DFT results

r2SCAN meta-GGA gives TaNbW6 [P4/mmm] a lowest optical phonon frequency at Γ (imaginary shown as negative) of 129.0 cm-1.
GGA-PBEsol predicts that NbVC [#11] has a lowest optical phonon frequency at Γ (imaginary shown as negative) of 162.0 cm-1.